DFT results

Calculations on orthorhombic TaNbTiN3 (Amm2, #38) with PBEsol yield a ΔH_f of -1.44 eV atom⁻¹. With optB88-vdW, we obtain for hexagonal Fe7Ru (P-6m2, #187) a ΔH_f of 0.08 eV atom⁻¹.